According to PBEsol, rutile-type iridium(IV) oxide (+1.5% uniaxial strain along [001]) has a room-temperature resistivity of 8 μΩ cm. When unstrained IrO2 (rutile, P42/mnm) is measured, the resistivity is 49 μΩ cm (300 K).